| crystal | space group | system | functional | result |
|---|---|---|---|---|
| LaMg2P2 | P-3m1 | - | DFT (r2SCAN) | shear modulus 49 GPa; Young's modulus E 120 GPa |
| Nb3Cl7 | Cmce | neutral Nb vacancy | r2SCAN+rVV10 | total magnetic moment change ΔM upon vacancy formation 0.99 μB |
| hexagonal Sc2B3C | #191 | - | DFT-PBEsol | net magnetization 0.00 μ_B/atom |
| Sc6Hf8N15 | I4/m | - | DFT (r2SCAN) | net magnetization 0.00 μ_B/atom |
| triclinic Sc3BiGe6Te12 | #2 | - | DFT (r2SCAN) | calculated density 5.80 g/cc; decomposition energy (negative if stable) 63 meV/atom; cohesive energy 3.45 eV atom⁻¹ |
| orthorhombic Ta2CaO6 | #60 | - | DFT (r2SCAN) | shear modulus 59 GPa; Young's modulus E 150 GPa |
| Pb2CdS3 | P3m1 | - | DD-r2SCANH with spin-orbit coupling | computed E_g 1.29 eV |
| trigonal Al3Hf11B16 | #164 | - | DFT (r2SCAN) | incompressibility 195 GPa |